Calculated properties

α-cristobalite SiO2(101) with 4.9 single silanols per nm², reaction O-WF5* + AcOH → O-WF4(OAc)* + HF (co-reactant's ligand exchange; following O-H* + WF6 → O-WF5* + HF; the grafted W is bonded to one O of the surface), 1.63 nm² cell / r²SCAN+rVV10 / length of the newly formed W–O bond in the product: 1.87 Å